Simulation summary

According to DFT-r2SCAN, a slab model of the (001) surface of MoCo2B4 (t ≈ 12 Å, outermost Co atoms replaced with Ni) has a density of states within about 0.2 eV of the Fermi level of 0.246 states/eV per atom.
According to PBEsol+D3, the fluorite-type AuGa2 (111) surface (7.0 Å thick) has a work function of 4.23 eV.
At the PET-OMat-S+D3(BJ) (machine-learned potential) level, monoclinic W2MoS4Se2 (space group No. 8) shows a shear modulus (Hill average) of 36.44 GPa, a Young's modulus (Hill average) of 89.77 GPa and a Poisson's ratio (Hill average) of 0.232.
At the PBE0@PBE level, the orthorhombic Na2LiGaAs2 (110) surface (space group No. 64) (9.2 Å thick) shows a calculated smallest direct gap of 2.170 eV.
According to DFT-PBE, a neutral As vacancy (site 6 of 7) in GaAl6As7 (space group Cm) (42-atom cell) (remark: doubtful) has a net spin moment of the cell of 0.934 μB.
According to DFT-PBE, rhombohedral ordered Sn0.2Si0.8C (space group No. 160) has a lattice constant a of 3.192 Å and a lattice constant c of 39.44 Å.
At the DFT-PBEsol level, tetragonal Al2TaVO8 (space group No. 82) (remark: doubtful) shows a mean electron mass of 4.75 m_e.
At the DFT-HSE06 level, the tetragonal ordered PbS0.25Se0.75 (110) surface (space group No. 123) (6.0 Å thick) shows an ionization energy of 4.67 eV.
At the MACE-MPA-0+D3(BJ) (machine-learned potential) level, a B-on-Si substitution (site 1 of 2) in orthorhombic magnesium metasilicate (space group No. 44) (1 of 6 replaced) shows a substitution energy of 4.24 eV.
According to DFT-PBEsol, rhombohedral ordered CdS0.4Se0.2Te0.4 (space group No. 160) (remark: doubtful) has a shear modulus (Hill average) of 13.39 GPa, a Young's modulus (Hill average) of 36.80 GPa, an elastic constant C11 of 69.20 GPa, an elastic constant C12 of 41.10 GPa, an elastic constant C13 of 35.08 GPa and an elastic constant C33 of 79.00 GPa.
According to r²SCAN+SOC, a neutral H interstitial in HfTa3C4 (space group R-3m) (under +3% of biaxial strain in the (111) plane, 32-atom cell) has a density of states within about 0.4 eV of the Fermi level of 0.301 states/eV per atom.
According to PET-MAD-S 1.6+D3(BJ) (machine-learned potential), rhombohedral ordered In0.5Ga0.5Se (space group No. 160) has a shear modulus (Hill average) of 17.78 GPa, a Young's modulus (Hill average) of 44.69 GPa, an elastic constant C11 of 80.92 GPa, an elastic constant C12 of 23.51 GPa, an elastic constant C13 of 12.41 GPa and an elastic constant C33 of 38.64 GPa.